BiSb3SeTe5 [Pm, monoclinic], in the InSb3SeTe5 lattice | optB86b-vdW (remark: doubtful: the gap is so narrow that the bands may be crossed or inverted) | calculated lowest direct bandgap: 0.027 eV